Q: What does r²SCAN on r²SCAN+rVV10 geometries give for a vacant O site at the 180° domain wall lying in the (010) plane of the polar o-phase (Pca2₁) of HfO$_2$ (with the tetragonal pattern kept and the polar layers in register, at +1% biaxial strain across the polar axis, charge +2, defect at (0.25, 0.75, 0.25) of the non-polar parent's cell, 3-fold O site, one defect per 53 Å² of wall) (remark: not checked against measurements; uncorrected for its images' field, which can attract the wall)?
A: The size of its energy difference between the two domains is 0.021 eV.

Q: What does LDA on r²SCAN+rVV10 geometries give for Al substituting for Zr at the 180° domain wall on (100) in ferroelectric orthorhombic (Pca2_1) ZrO$_2$ (tetragonal motif maintained across the boundary, polar layers not offset, defect with charge -1 at (0, 0, 0) in the paraelectric parent cell, 51 Å² of boundary per defect) (remark: not checked against measurements; uncorrected for its images' field, which can attract the wall)?
A: The size of its energy difference between the two domains is 0.007 eV.

Q: What does PBEsol on r²SCAN+rVV10 geometries give for Gd in place of Zr at the 180° domain wall on (100) in polar orthorhombic (Pca21) ZrO2 (with the tetragonal pattern kept and the polar layers in register, charge -1, defect at (0, 0, 0) of the non-polar parent's cell, one defect per 51 Å² of wall) (remark: not checked against measurements; uncorrected for its images' field, which can attract the wall)?
A: The size of its energy difference between the two domains is 0.004 eV.